DFT results

ordered SnS$_{1.5}$Se$_{0.5}$, 2D sheet by rVV10 (remark: doubtful) => ionization energy 6.57 eV
As1 P1, 2D sheet by DFT (PBE) => ionization energy 4.48 eV
S2 Zr1, 2D sheet, on the lattice of SnS2 by r2SCAN meta-GGA => ionization energy 6.77 eV
Hg2 Mo1 O4, 2D sheet by HSE06@PBE => ionization energy 7.67 eV